Calculated properties

Q: What does WC give for BaNiP3Pt in P21/c (remark: doubtful: it includes the strain energy of another functional's geometry)?
A: The excess enthalpy over a mechanical mixture of P21/c BaPt2P3 and P21/c BaNi2P3 is 29.04 meV/atom.